r²SCAN+rVV10//rev-vdW-DF2 gives the reaction Mo((CH3)3CN)2Cl2* → Mo((CH3)3CN)2Cl* + Cl* on Mo(110) precovered with 6.8 Cl per nm² (supercell area of 1.75 nm²) (remark: the same calculation in rev-vdW-DF2 missed its lab check on clean surfaces' barriers; a ligand has nearly left the adsorbed molecule; an earlier saddle may be higher) a forward activation barrier from the adsorbed reactant of 0.38 eV.
RPBE//rev-vdW-DF2 predicts that (CH₃)₂NNH₂* dissociation into N(CH₃)₂* and NH₂* on Rh(111) with 9.9 preadsorbed CO per nm² (supercell area of 1.01 nm²) (remark: the surface itself rearranges; the layer rearranges into a higher form than its reference, and a lower one may exist; the saddle is mainly another motion than the bond's breaking; the reactant is unbound in this method, so this means little) has a forward activation barrier from the adsorbed reactant of 1.50 eV.
r²SCAN+rVV10//rev-vdW-DF2 predicts that CH₃OH* → CH₃O* + H* on Cp-precovered Ir(111) (1.9 Cp/nm²) (supercell area of 1.61 nm²) (remark: the same calculation in rev-vdW-DF2 missed its lab check on clean surfaces' barriers; the layer has a lower arrangement that the search missed) has a forward activation barrier from the adsorbed reactant of 0.57 eV and a reverse barrier height, E_b,rev, from products at infinite separation on the surface of 0.78 eV.
RPBE//rev-vdW-DF2 gives the reaction Co(CO)3(NO)* → Co(CO)3* + NO* on Co/Si-terminated CoSi(100) precovered with 4.3 I per nm² (1.17 nm² cell) (remark: the surface itself rearranges; an adsorbed state may be short-lived; the reactant is unbound in this method, so this means little; the top lies below the separated reactants or products) a forward activation barrier from the adsorbed reactant of -0.04 eV.
optB88-vdW//rev-vdW-DF2 predicts that HCOOH* → HCOO* + H* on Ru(0001) precovered with 0.6 cymene nm⁻² (1.59 nm² cell, cymene: p-cymene) (remark: the same calculation in rev-vdW-DF2 missed its lab check on clean surfaces' barriers) has a forward activation barrier from the adsorbed reactant of 0.25 eV and a reverse barrier height, E_b,rev, from products at infinite separation on the surface of 1.35 eV.
r²SCAN+rVV10//rev-vdW-DF2 predicts that the reaction Rh(CH2CHCH2)(CO)2* → Rh(CH2CCH2)(CO)2* + H* on Si-terminated MnP-type RhSi(011) (axes b < a < c) precovered with 12.6 H per nm² (supercell area of 1.58 nm²) (remark: the same calculation in rev-vdW-DF2 missed its lab check on clean surfaces' barriers; the layer rearranges into a higher form than its reference, and a lower one may exist; the barrier may be too low, as DFT didn't follow the whole path) has a forward activation barrier from the adsorbed reactant of 2.13 eV, a transition-state energy referenced to the vapour-phase reactant of 0.29 eV and a coverage-induced shift of the transition-state energy from its clean-surface value, both relative to the gas phase of 1.48 eV.
r²SCAN+rVV10//rev-vdW-DF2 predicts that the Ni(PF₃)* → Ni* + PF₃* step on aluminum-terminated Ni₂Al₃(10-11) (remark: the same calculation in rev-vdW-DF2 missed its lab check; the barrier may be too low, as DFT didn't follow the whole path; an earlier saddle may be higher) has a forward activation barrier from the adsorbed reactant of 1.12 eV.
r²SCAN+rVV10//rev-vdW-DF2 gives the reaction Ni(CH2CHCH2)(Cp)* → Ni(Cp)* + CH2CHCH2* on Al/Ni-terminated NiAl(110) precovered with 22.4 Ni per nm² (supercell area of 0.94 nm²) (remark: the same calculation in rev-vdW-DF2 missed its lab check on clean surfaces' barriers; the surface itself rearranges; may include the slab's own magnetism; the program warned about an electronic state; an adsorbate's ring lies on the surface, and has nearly left its metal; an adsorbed state may be short-lived; the layer rearranges into a higher form than its reference, and a lower one may exist; only an estimate, as no saddle converged) a forward activation barrier from the adsorbed reactant of 0.11 eV.
rev-vdW-DF2 gives SiH₃Cl* scission to SiH₂Cl* + H* on Si-terminated IrSi (011) (axis convention b < a < c) precovered by 19.1 Ir nm⁻² (supercell area of 1.57 nm²) (remark: this method missed its lab check on clean surfaces' barriers; it may split as it lands; the saddle is mainly another motion than the bond's breaking) a forward activation barrier from the adsorbed reactant of 0.15 eV.
rev-vdW-DF2 predicts that the reaction Hf(N(CH3)2)(NH2)(Cp)* → Hf(N(CH3)2)(Cp)* + NH2* on Hf/N-terminated HfN(100) (remark: this method missed its lab check) has a forward activation barrier from the adsorbed reactant of 1.12 eV.
r²SCAN+rVV10//rev-vdW-DF2 predicts that the reaction Co(tmeda)Cl2* → Co(CH3N(CH3)CH2CHN(CH3)CH3)Cl2* + H* on Si-terminated CoSi2(111) precovered with 6.1 I per nm² (1.49 nm² cell, tmeda: tetramethylethylenediamine) (remark: the same calculation in rev-vdW-DF2 missed its lab check on clean surfaces' barriers; an adsorbed state may be short-lived; the barrier may be too high, as the path starts above the reactants' lowest state; the layer rearranges into a higher form than its reference, and a lower one may exist; the search may have missed a lower arrangement of the layer) has a forward activation barrier from the adsorbed reactant of 2.23 eV.
RPBE//rev-vdW-DF2 predicts that the reaction RuH2(PF3)4* → RuH2(PF3)3* + PF3* on Al-terminated RuAl(100) precovered with 14.9 Al per nm² (1.61 nm² cell) (remark: the layer is metastable; the reactant is unbound in this method, so this means little) has a forward activation barrier from the adsorbed reactant of 0.67 eV.
optB88-vdW//rev-vdW-DF2 predicts that the dissociation of SiH₂I₂* into SiH₂I* and I* on the Si-terminated (112) surface of tetragonal WSi₂ precovered with 14.5 Si/nm² (supercell area of 1.24 nm²) (remark: the same calculation in rev-vdW-DF2 missed its lab check on clean surfaces' barriers; the surface itself rearranges; the layer rearranges into a lower form than its reference; an adsorbed state may be short-lived; the barrier may be far too high, as the path may not begin at the reactant's lowest pose; the search may have missed a lower arrangement of the layer) has a forward activation barrier from the adsorbed reactant of 0.38 eV.
RPBE//rev-vdW-DF2 predicts that the reaction SiH4* → SiH3* + H* on Si-terminated tetragonal MoSi2(112) precovered with 6.5 I per nm² (1.24 nm² cell) (remark: the surface itself rearranges; the layer has a lower arrangement that the search missed; the reactant is unbound in this method, so this means little) has a forward activation barrier from the adsorbed reactant of 1.63 eV.
optB88-vdW//rev-vdW-DF2 predicts that SiH₂Cl₂* → SiHCl₂* + H* on Si-terminated C54-TiSi₂(111) with 15.4 F/nm² preadsorbed (supercell area of 1.36 nm²) (remark: the same calculation in rev-vdW-DF2 missed its lab check on clean surfaces' barriers; the surface itself rearranges; the layer rearranges into a lower form than its reference; the layer has a lower arrangement that the search missed; counts from the reactant's rearranged layer; may include a further rebuilding of the surface) has a forward activation barrier from the adsorbed reactant of 1.50 eV.
rev-vdW-DF2 predicts that the reaction CH3N(CH2)CH2* → CH3NCH2* + CH2* on Al/Cu-terminated θ-CuAl2(101) (remark: this method missed its lab check) has a forward activation barrier from the adsorbed reactant of 1.15 eV.
optB88-vdW//rev-vdW-DF2 gives the reaction Al(CH3)2Cl* → Al(CH3)2* + Cl* on Al/Sc-terminated Al3Sc(111) precovered with 3.0 (Cp) per nm² (2.03 nm² cell) (remark: the same calculation in rev-vdW-DF2 missed its lab check on clean surfaces' barriers; the surface itself rearranges; the saddle has no imaginary mode on a rigid slab; may include a further rebuilding of the surface) a forward activation barrier from the adsorbed reactant of 0.37 eV.
optB88-vdW//rev-vdW-DF2 gives the reaction MoP* → Mo* + P* on Mo/N-terminated β-Mo2N(001) (remark: the same calculation in rev-vdW-DF2 missed its lab check) a forward activation barrier from the adsorbed reactant of 0.51 eV.
r²SCAN+rVV10//rev-vdW-DF2 gives H transfer from adsorbed CH₂NH₂ to the Ni/Si-terminated NiSi(010) surface (unit cell with b < a < c) to give CH₂NH* and H* (remark: the same calculation in rev-vdW-DF2 missed its lab check) a forward activation barrier from the adsorbed reactant of 0.96 eV.
RPBE//rev-vdW-DF2 gives the reaction AlBrI* → AlI* + Br* on Al-terminated D023-ZrAl3(110) a forward activation barrier from the adsorbed reactant of 0.24 eV.